When Gd on the Ti site (Gd$_{Ti}$) in Cu3Au-type TiPt$_{3}$ (1 of 8 replaced) is calculated with HSE06 hybrid DFT, the substitution energy is -0.33 eV.
When the Ba$_{8}$CuGa$_{2}$ (001) surface (C2/m, monoclinic) (t$_{film}$ = 15.0 Å) is calculated with HSE06 hybrid DFT, the density of states within about 0.2 eV of the Fermi level is 0.860 states/eV per atom.
When GaFe$_{3}$N$_{4}$ (P-43m, cubic) is calculated with AM05 (remark: doubtful: it includes the strain energy of another functional's geometry), the energy of mixing from GaN and FeN in the F-43m structure is 216.0 meV/atom.
When MgScPd$_{5}$Pt (I2$_{1}$2$_{1}$2$_{1}$, orthorhombic) is calculated with DFT-LDA (remark: doubtful: it includes the strain energy of another functional's geometry), the energy of mixing from MgScPd6 and MgScPt6 in the P4/mmm structure is -1.858 meV/atom.
We ran HSE06 hybrid DFT on the GaAlBAs$_{3}$ (010) surface (Cm, monoclinic) (t$_{film}$ = 7.5 Å) and found that its mean distance to the nearest neighbour is 2.189 Å, its distance between the film's outermost nuclei is 6.198 Å and its shortest distance between two atoms is 2.032 Å.
We ran MS1 on a neutral vacancy on the O sublattice (V$_{O}$) in Ra$_{2}$FeTaO$_{6}$ (Fm-3m, cubic) (40 atoms per supercell) (remark: not the ground state) and found that its calculated gap between filled and empty levels is 0.000 eV.
We ran DFT (PBEsol) on a neutral vacancy on the As sublattice (V$_{As}$) (site 2 of 2) in Al$_{4}$NAs$_{3}$ (C2, monoclinic) (48-atom supercell, referenced to the pure elements) and found that its defect formation energy is 1.08 eV.
When the Hf$_{3}$TaFe$_{4}$ (110) surface (P4/mmm, tetragonal) (t$_{film}$ = 10.9 Å) is calculated with PET-OMat-S (machine-learned potential), the surface energy is 2.09 J/m².
When a two-dimensional structure of Ti$_{3}$VTe$_{8}$ (R-3m, rhombohedral) (2-layer slab) is calculated with HSE06+D3(BJ) (remark: doubtful: the cells may be in different spin or electronic states, so their differences needn't come from the stated change), the net moment is 0.16 μB per atom.
When tetragonal BaMoO$_{4}$ is calculated with AM05+U, the calculated widest gap near the Fermi level is 4.292 eV and the calculated gap between filled and empty levels is 4.292 eV. When BaMoO4 (I41/a) is measured, the optical gap is 4.5 eV (scheelite, powder, ball-milled 5 h at 500 rpm, crystallite size 24 nm, UV-Vis absorption).
When an I atom occupying a S lattice site (site 1 of 2) in orthorhombic Cu₂GeS₂Se₂Zn (#31) (with 12.5% iodine) is calculated with r2SCAN meta-GGA, the lattice constant a is 7.739 Å, the lattice constant b is 6.748 Å, the lattice constant c is 6.396 Å, the mean distance from the doped site to its 4 nearest neighbours is 2.704 Å and the change in volume per atom is 3.853 %.
When a neutral Y-on-Hf antisite (Y$_{Hf}$) in Y$_{2}$HfZrN$_{4}$ (P2/m, monoclinic) (32 atoms per supercell) is calculated with HSE06 hybrid DFT, the density of states within about 0.4 eV of the Fermi level is 0.176 states/eV per atom.
When a neutral vacancy on the S sublattice (V$_{S}$) (site 2 of 2) in Cd$_{4}$S$_{3}$Se (P-4m2, tetragonal) (32 atoms per supercell) is calculated with HSE06 hybrid DFT, the calculated widest gap near the Fermi level is 2.098 eV and the calculated gap between filled and empty levels is 2.098 eV.
We ran DFT (PBEsol) on the HfZrN$_{2}$ (11-20) surface (P-6m2, hexagonal) (t$_{film}$ = 6.3 Å) and found that its work function is 3.89 eV.
When the Ta$_{2}$Nb$_{2}$Ru (110) surface (I4/mmm, tetragonal) (t$_{film}$ = 6.8 Å) is calculated with HSE06 hybrid DFT (remark: doubtful: it includes the strain energy of another functional's geometry), the surface energy is 2.73 J/m².
We ran HISS+SOC on In6Al2PtO8 (Fm-3m) and found that its Poisson's ratio (Hill average) is 0.310, its longitudinal speed of sound in a polycrystal is 5.892 km/s, its transverse speed of sound in a polycrystal is 3.092 km/s and its elastic Debye temperature is 425.4 K.